Compound; Space group; Case; Method; Remark; Principal ⁶⁹Ga hyperfine value (smallest in size) [MHz]; Principal ⁶⁹Ga hyperfine value (middle in size) [MHz]; Principal ⁶⁹Ga hyperfine value (largest in size) [MHz]
beta-gallium sesquioxide; C2/m; Mo_Ga, charge +1, spin 1, on the Ga site with 6 O at a mean 2.00 Å, about C1 symmetry, nucleus: Ga with 6 O at 1.92 to 2.08 Å, 3.09 Å from the atom with the most spin; HSE06; the isotropic part lacks core polarization; 72.6; 72.9; 77.6
hexagonal gallium mononitride; -; nearest-neighbor As_N–Mn_Ga pair, charge -1, spin 5/2, about C3v symmetry, nucleus: Ga with 4 N at 1.90 to 1.99 Å, 2.84 Å from the atom with the most spin, mean of 3 alike; HSE06; the isotropic part lacks core polarization; 0.42; 1.43; 2.44